DFT results

We ran r2SCAN meta-GGA on substitutional Zn on an Hf site near the amorphous HfO2/amorphous InGaZn4O7 interface (at a depth of 1.0 Å in amorphous HfO2 from interface 2, 7-fold coordinated by O) (remark: one site in one model; a metastable level in HSE06; not converged with the cell's size; the same calculation in HSE06 missed its lab check) and found that its -1/-2 CTL referenced to the VBM of amorphous InGaZn4O7 is 0.65 eV. We ran TASK on O-site C with added H close to the a-Al2O3/a-InGaZn4O7 interface (distance from interface 1 into the amorphous Al2O3: 0.3 Å) (remark: one site in one model; the passivant doesn't stay bonded at the defect; a nearby site is lower; a lower state of another sort isn't counted; includes a wider rearrangement of the stack; an unsure charge correction; the same calculation in HSE06 missed its lab check) and found that its +7/+3 CTL referenced to the VBM of amorphous InGaZn4O7 is 1.07 eV.